| Formula | Space group | System | Method | Remark | Result |
|---|---|---|---|---|---|
| RuAl | Pm-3m, cubic | ledge along [010] on the (100) surface terminated by the Al layer, unreconstructed, one layer high, from the vicinal (401) surface with terraces 11.9 Å wide, second lowest-energy edge termination in PBEsol at midway chemical potentials, whose least coordinated atom is Al with 8 neighbours, with 0.5 fewer Al atoms per period than the crystal and its terraces would have, for the Al atom with 11 neighbours within 3.09 Å | GGA-PBEsol | - | displacement Δz from the ideal bulk site along the outward normal of the vicinal surface -0.02 Å; average relative bond-length change Δd/d_bulk -0.9 % |
| gaseous i-C3F7OCH3⁺ | - | doublet, cation of: heptafluoroisopropyl methyl ether | ωB97X-D3(BJ) | - | zero-point energy 2.173 eV |
| TaB2 | P6/mmm | Cu migration by the interstitial mechanism | r2SCAN meta-GGA | - | net Bader charge of the Cu atom in the transition state -0.27 e; magnetic moment of Cu at the transition state 0.0 Bohr magnetons; relaxation volume at the saddle point 19.5 Å³; minimum Cu-B distance at the transition state 1.87 Å; minimum Cu-Ta distance at the transition state 2.17 Å |
| H-passivated Si0.5Ge0.5(001)-2×1, except at the reaction site | - | reaction Si2H6(g) → SiH3* + SiH3* (dissociative adsorption) at the two atoms of one dimer (bare Si and bare Si), lateral cell area of 2.46 nm² | HSE06-D3(BJ)//r²SCAN+rVV10 | not checked against measurements; one random arrangement of the alloy | adsorption energy of the reactant before it reacts (negative values mean binding) -0.63 eV; ΔE_rxn from the separated reactants to the product -2.82 eV |
| Ta2N | P-31m, trigonal | diffusion of interstitial O, fast-diffusion direction, parallel to the (001) plane | RPBE + harmonic transition-state theory on rescaled r²SCAN geometries and vibrations | not checked against measurements | log₁₀ D (D in m²/s) at 100 °C -21.9; log₁₀ D (D in m²/s) at 400 °C -15.1; log₁₀ D (D in m²/s) at 800 °C -11.9; activation energy for diffusion from the Arrhenius slope at 400 °C 1.13 eV; log10 D0 (D0 in m²/s, T = 400 °C) -6.7 |
| Mo-doped nonpolar orthorhombic HfO2 (Pbcn) with 6.25% Mo and 3.12% compensating vacancies, both as fractions of the cation sites | - | σ = 0, single SQS configuration, Hf29Mo2O64 | GGA-PBEsol | not checked against measurements | minimum pseudocubic lattice parameter 4.947 Å; intermediate axis length of the pseudocubic unit cell 5.132 Å; long-axis lattice parameter of the pseudocubic cell 5.594 Å |
| CH2C(C)CH2(ads) on β-Mo2N(001) (Mo/N-term.) | - | - | rev-vdW-DF2 | - | net charge of the adsorbed species by Bader analysis -1.32 e; work function change upon adsorption at one adsorbate per 1.08 nm² -0.03 eV; highest-frequency harmonic mode of the adsorbate 3086 cm^-1 |
| Ir(111), with a quarter layer of O in fcc hollows (2×2), after adsorbing 3.9 Cl per nm² | - | 1.02 nm² cell | r²SCAN+rVV10 | from a provisional projection | average back-bond ICOHP to Ir before surface modification (bonds that stay intact, surface Ir that receives 1 added Cl) -1.48 eV; avg. ICOHP (Ir–Ir back bonds, intact), after modification, surface Ir bound to 1 added Cl -1.42 eV |